Simulation summary

r2SCAN + T-matrix and Boltzmann transport predicts that Ta on C's site in 3C-SiC in F-43m (charge +3, Ta relaxed off the site, like an interstitial beside a vacancy, no free-carrier scattering, 1e20 defects/cm³) (remark: this method missed its lab check on dopants that give free carriers; the defect's scattering is probably a little low) has a mean phonon-defect scattering rate (2 THz) of 5.1 ns⁻¹, a mean phonon-defect scattering rate (3 THz) of 120 ns⁻¹, a mean phonon-defect scattering rate (4 THz) of 630 ns⁻¹, a mean phonon-defect scattering rate (6 THz) of 330 ns⁻¹, a mean phonon-defect scattering rate (8 THz) of 230 ns⁻¹ and a mean phonon-defect scattering rate (12 THz) of 220 ns⁻¹.

r2SCAN + T-matrix and Boltzmann transport predicts that Ge at a substitutional site in cubic diamond (carbon) (neutral, 1e20 defects/cm³) (remark: this method missed its lab check) has a mean phonon-defect scattering rate (4 THz) of 1.7 ns⁻¹, a mean phonon-defect scattering rate (6 THz) of 18 ns⁻¹, a mean phonon-defect scattering rate (8 THz) of 320 ns⁻¹, a mean phonon-defect scattering rate (12 THz) of 120 ns⁻¹, a mean phonon-defect scattering rate (16 THz) of 93 ns⁻¹ and a mean phonon-defect scattering rate (24 THz) of 94 ns⁻¹.

PBEsol (partly with r2SCAN force constants) + T-matrix and Boltzmann transport gives interstitial Mo in zinc-blende GaAs in F-43m (neutral, 1e20 defects/cm³) (remark: the same calculation in r2SCAN missed its lab check; from a small supercell, whose images affect the defect strongly; the force constants are rough) a mean phonon-defect scattering rate (0.5 THz) of 0.080 ns⁻¹, a mean phonon-defect scattering rate (1 THz) of 2.4 ns⁻¹, a mean phonon-defect scattering rate (1.5 THz) of 130 ns⁻¹, a mean phonon-defect scattering rate (2 THz) of 110 ns⁻¹, a mean phonon-defect scattering rate (3 THz) of 89 ns⁻¹ and a mean phonon-defect scattering rate (4 THz) of 66 ns⁻¹.